First-principles data

We ran r2SCAN on a neutral vacant N site in Sr₈Fe₃N₈ (C2/m) and found that its ΔM_tot per vacancy is 1.02 μB.

When double perovskite Ca₂MgIrO₆ is calculated with r2SCAN, the bulk modulus K is 148 GPa.